First-principles data

Ba14SrPd (Amm2) was studied in DFT-r2SCAN, where its mean Bader charge (Ba) equals 0.18 e, its mean Bader charge (Sr) equals -0.65 e and its mean Bader charge (Pd) equals -1.85 e.

Within DFT-r2SCAN, SrLa3Mg4 (#47) is found to have a mean Bader charge (Sr) of 1.11 e, a mean Bader charge (La) of 0.65 e and a mean Bader charge (Mg) of -0.77 e.

Hf2ZrSi2 (#127) was studied in DFT-r2SCAN, where its permittivity at 633 nm (ε1) equals 3.5 and its permittivity at 633 nm (ε2) equals 19.

Mn(CO3)(SO4) (#11) was studied in r2SCAN+U+rVV10, where its field gradient Vzz (Mn) equals 4.37 ×10²¹ V/m², its field gradient's asymmetry (Mn) equals 0.41, its quadrupole coupling size (Mn) equals 34.9 MHz, its highest NQR line (Mn) equals 10.2 MHz, its field gradient Vzz (C) equals -2.26 ×10²¹ V/m² and its field gradient's asymmetry (C) equals 0.96.

Within DFT-r2SCAN, the 119Sn Mössbauer resonance in La2Cu4SnGe3 (#115) is found to have an isomer shift against CaSnO3 or SnO2 (Sn) of 1.92 mm/s, a quadrupole splitting (Sn) of 1.73 mm/s, a field gradient Vzz (Sn) of -20.8 ×10²¹ V/m² and a field gradient's asymmetry (Sn) of 0.00.

LiLuCuAl (#216) was studied in DFT-r2SCAN, where its volume equals 16.1 Å³ per atom.

Within r2SCAN+U, GeVMoO6 (Pc) is found to have a mean Bader basin volume (Ge) of 6.1 Å³, a mean Bader basin volume (V) of 7.0 Å³, a mean Bader basin volume (Mo) of 10.2 Å³ and a mean Bader basin volume (O) of 11.5 Å³.

Gd4CoI5 (P-1) was studied in r2SCAN+rVV10, where its mean Bader charge (Gd) equals 1.42 e, its mean Bader charge (Co) equals -2.14 e and its mean Bader charge (I) equals -0.71 e.

Sr2Pt4Ga3Si (#115) was studied in DFT-r2SCAN, where its formation energy equals -0.93 eV per atom.

Within DFT-r2SCAN, Zr5Co4 (C2/m) is found to have a mean Bader basin volume (Zr) of 15.6 Å³ and a mean Bader basin volume (Co) of 18.9 Å³.

Within DFT-r2SCAN, MgAgP (#216) is found to have an energy above hull of 73 meV/atom, a cohesive energy of 3.06 eV/atom and a density of 4.77 g/cm³.

ScPt2Sn (Fm-3m) was studied in DFT-r2SCAN (remark: elastically unstable), where its density equals 13 g/cm³.

La6C3F2 (#12) was studied in DFT-r2SCAN, where its mean Bader basin volume (La) equals 25.5 Å³, its mean Bader basin volume (C) equals 18.9 Å³ and its mean Bader basin volume (F) equals 13.9 Å³.

AgCd2PuO6 (R3) was studied in DFT-r2SCAN, where its nearest neighbours (Pu–O) equals 2.02 Å, its nearest neighbours (Cd–O) equals 2.22 Å and its nearest neighbours (Ag–O) equals 2.30 Å.

Within DFT-r2SCAN, Y2ZnTiO6 (P21/c) is found to have a shear modulus of 79.7 GPa, a Young's modulus of 209 GPa, a Poisson ratio of 0.31, a density of 5.65 g/cm³, a hydrostatic bulk modulus of 183 GPa and a universal anisotropy index of 0.30.

Sr8ON4 (#216) was studied in r2SCAN+rVV10, where its bulk modulus equals 46 GPa.

Within r2SCAN+rVV10, Cu2GeTe4 (#121) is found to have a states at the Fermi level of 0.56 per eV per atom.

Within DFT-r2SCAN, Ti2Co3Pt3 (#47) is found to have a resistivity times mean free path along worst axis of 42.6 ×10⁻¹⁶ Ω m² and a spin polarisation of current of -34 %.

Within DFT-HSE06, Li2CeP2 (#164) is found to have a theoretical least direct gap of 1.80 eV and a theoretical band gap with spin-orbit coupling of 1.38 eV.

Within DFT-r2SCAN, Zr3RhO (#63) is found to have a unscreened plasma energy of free electrons of 3.64 eV, a least unscreened plasma energy over polarisations of 2.70 eV, a lowest plasmon of 9.95 eV, a plasmonic quality −ε1/ε2 at 633 nm of 0.04, a sunlight absorbed by an opaque piece of 43 % and a daylight through a 10 nm film of 24 %.

Within r2SCAN+rVV10, the 237Np Mössbauer resonance in Cs3Sc2NpTe6 (#12) is found to have an isomer shift against NpAl2 (Np) of 23 mm/s.

Within r2SCAN+rVV10, BaGaAs2 (#15) is found to have a band centre from the valence band top (filled shells, As 4s) of -10.13 eV, an electrons per atom (filled shells, As 4p) of 4.0 and a band centre from the valence band top (filled shells, As 4p) of -2.14 eV.

ZrGeF6 (#13) was studied in r2SCAN+rVV10, where its electrons per atom (filled shells, Zr 4d) equals 1.5, its band centre from the valence band top (filled shells, Zr 4d) equals -4.88 eV, its electrons per atom (filled shells, Ge 4s) equals 1.7, its band centre from the valence band top (filled shells, Ge 4s) equals -3.29 eV, its electrons per atom (filled shells, Ge 4p) equals 0.9 and its band centre from the valence band top (filled shells, Ge 4p) equals -3.68 eV.

Within DFT-HSE06, Cs2Mg(SeO4)2·6H2O Tutton's salt is found to have a theoretical band gap of 6.19 eV.

Within DFT-HSE06, K2AgAuO4 (Amm2) is found to have a theoretical least direct gap of 2.75 eV, a theoretical band gap with spin-orbit coupling of 2.25 eV and a theoretical least direct gap with spin-orbit coupling of 2.61 eV.

Within r2SCAN+U, LiSrUBr6 (#163) is found to have an energy above hull of 35 meV/atom and a density of 4.45 g/cm³.

Within DFT-r2SCAN, the 121Sb Mössbauer resonance in Pd8Bi2Sb (#71) is found to have an isomer shift against InSb (Sb) of 1.43 mm/s, a quadrupole coupling (Sb) of 2.34 mm/s, a field gradient Vzz (Sb) of -5.34 ×10²¹ V/m² and a field gradient's asymmetry (Sb) of 0.48.

Within r2SCAN+rVV10, GdYH2Br4 (#187) is found to have a field gradient Vzz (Gd) of 9.44 ×10²¹ V/m², a field gradient's asymmetry (Gd) of 0.00, a quadrupole coupling size (Gd) of 290 MHz, a highest NQR line (Gd) of 145 MHz, a field gradient Vzz (Y) of 4.60 ×10²¹ V/m² and a field gradient's asymmetry (Y) of 0.00.

Sr3Ca4Bi4 (#71) was studied in DFT-HSE06, where its theoretical band gap equals 0.00 eV.

Within DFT-r2SCAN, La2ScPt4Si3 (#115) is found to have a quadrupole coupling size (Sc) of 21.8 MHz and a highest NQR line (Sc) of 4.67 MHz.

NiRhIn2 (P4/mmm) was studied in DFT-r2SCAN, where its states at the Fermi level equals 0.58 per eV per atom.

Cs3InSe3 (#12) was studied in r2SCAN+rVV10, where its electron effective mass equals 0.32 electron masses.